Calculated properties

* rhombohedral In₅N₄ (R3̄m): r2SCAN+D3(BJ) density 8.347 g/cm³, mean distance to the nearest neighbour 2.334 Å, lattice constant a 3.306 Å, lattice constant c 39.73 Å, mean distance from the In site to its first shell of neighbours 2.335 Å
* Nb2WVC4 (Cm): r2SCAN density 9.062 g/cm³, mean distance to the nearest neighbour 2.154 Å, lattice constant a 7.569 Å, lattice constant b 2.967 Å, lattice constant c 7.680 Å, β of the conventional cell 95.17 °